Calculated properties

HSE06 run on InGaTe3 (C2), (100) surface, 19.1 Å film (remark: doubtful: the cell's symmetry or starting geometry may have kept it from a lower structure) finished: electron affinity = 4.5 eV
HSE06 run on SnGeBi4Te8, 2D sheet finished: ionization energy = 5.2 eV
r²SCAN+rVV10 run on rubidium magnesium chromium fluoride (RbMgCrF6) (P312, trigonal), (11-20)-oriented surface, 10.5 Å film finished: ionization energy = 6.6 eV
MACE-MPA-0 (machine-learned potential) run on NiAgAl3 intermetallic (R3m, rhombohedral), (11-20)-oriented surface, 5.7 Å film finished: surface energy = 1.0 J/m²
GGA-PBEsol run on Ba2Pb2HfZr3O12 (P-4m2, tetragonal) finished: mean electronic relative permittivity = 5.909, long-wavelength refractive index (mean over directions) = 2.431, birefringence (extraordinary less ordinary index) = 0.000
TPSS run on In2Al5As6Sb (Cm, monoclinic), neutral As_Al center (site 2 of 5), 42-atom cell, from the pure elements (remark: doubtful: it includes the strain energy of another functional's geometry) finished: formation energy = 2.3 eV
DD-RSH-CAM run on Ga7AlTe2Se6 (P3m1, trigonal) finished: calculated widest gap near the Fermi level = 1.713 eV, calculated gap between filled and empty levels = 1.713 eV
r²SCAN run on gold gallium sulfide (AuGaS2) (Cc, monoclinic), (010)-oriented surface, 8.4 Å film finished: electron affinity = 4.0 eV
GGA-PBEsol run on HgPbO3 (R-3) finished: lowest optical phonon at the zone centre (negative if imaginary) = 52.45 cm⁻¹
GGA-PBEsol run on Au5Cu intermetallic (Amm2, orthorhombic), (010)-oriented surface, 5.7 Å film finished: density of states within about 0.2 eV of the Fermi level = 0.291 states/eV per atom
r²SCAN run on CrCo3 (I4/mmm), (100) surface, 5.2 Å film finished: surface energy = 2.3 J/m²
r²SCAN run on Sr2NiPdIn2 intermetallic (Pmn2_1, orthorhombic) finished: volume = 24 Å³ per atom
HSE06 run on TaRh2Zn intermetallic (I4/mmm, tetragonal) finished: calculated band gap = 0.0 eV
r²SCAN run on Cu2SnS2Se (Cmc2_1, orthorhombic), (110)-oriented surface, 11.6 Å film finished: mean distance to the nearest neighbour = 2.307 Å, distance between the film's outermost nuclei = 9.824 Å, shortest distance between two atoms = 2.186 Å
r²SCAN run on La2IrAg intermetallic (R-3m, rhombohedral) finished: volume = 29 Å³ per atom
HSEsol run on TaNb2W8 intermetallic (C2/m, monoclinic), (001)-oriented surface, 13.7 Å film finished: work function = 3.9 eV
r²SCAN run on InAlAsSb (Cm, monoclinic), neutral Vac_Sb center (site 4 of 4), 32-atom cell finished: mean outward shift of the defect site's first shell of neighbours = -0.237 Å, largest shift of a host atom = 0.672 Å
MACE-MPA-0 (machine-learned potential) run on La2Cr4SiGe3C2 (I4mm, tetragonal) finished: formation energy = -0.4 eV per atom
vdW-DF3-opt2 run on YAu2 (I4/mmm), (001) surface, 13.4 Å film finished: density of states within about 0.2 eV of the Fermi level = 0.638 states/eV per atom
BEEF-vdW run on Sc5Ag4Al intermetallic (P4/mmm, tetragonal), neutral Sc_Ag center (14-fold site), 40-atom cell finished: density of states within about 0.4 eV of the Fermi level = 1.089 states/eV per atom
HSE06 run on Sc3Pd2Zn3 intermetallic (P-62m, hexagonal), (10-10)-oriented surface, 11.9 Å film finished: density of states within about 0.2 eV of the Fermi level = 0.643 states/eV per atom
optB88-vdW run on face-centered cubic Pd, (111)-oriented surface, 13.4 Å film finished: density of states within about 0.2 eV of the Fermi level = 2.432 states/eV per atom
r²SCAN run on barium scandium niobium oxide (Ba3ScNb2O9) (P-3m1, trigonal), Ca_Ba center (site 2 of 2), 1 in 6 (remark: doubtful: it includes the strain energy of another functional's geometry) finished: substitution energy = 0.7 eV
LDA run on Ta3NbS8 (R3m) (remark: doubtful: the cells may differ in a second way, such as a distortion that only some of them made, so their differences needn't come from the stated change) finished: density of states within about 0.4 eV of the Fermi level = 0.635 states/eV per atom